Simulation summary

formula & case & functional & remark & O-H stretching vibration wavenumber without anharmonic correction [cm⁻¹] & O-H bond length [Å] & net charge on H by Bader partitioning [e] \\
\hline
interstitial hydrogen in amorphous InGaZnO4 & charge +1, as a hydroxyl whose O is bonded to Ga at 1.84 Å, In at 2.12 Å, with the next O 1.44 Å from H & r²SCAN & a learned potential made the glass; this method's wavenumbers just missed their lab check & 2309 & 1.040 & 0.64 \\